crystal	symmetry	functional	result
ZrCaO3	R-3c	PBEsol	reciprocal of the direction-averaged inverse hole effective mass 0.740 m0
SbGaO2S	P4mm	PBEsol	reciprocal of the direction-averaged inverse hole effective mass 0.569 m0; GH 22.75 GPa; VRH-averaged elastic modulus E 63.70 GPa; elastic constant C11 185.8 GPa; elastic constant C12 124.8 GPa